First-principles data

crystal & space group & method & result \\
\hline
Cd5SSe2Te2 & R3m & DFT (PBEsol) & softest optical mode frequency at q = 0 (negative if unstable) 21.76 cm⁻¹ \\
WCrO6 & P4/mmm & PET-MAD-S 1.6 (machine-learned potential) & elastic tensor component C$_{44}$ 75.82 GPa; Poisson's ratio (Hill) 0.265; v$_{L}$ (polycrystal) 8.468 km s⁻¹; polycrystalline shear wave velocity 4.790 km s⁻¹; Debye temperature (elastic) 679.2 K \\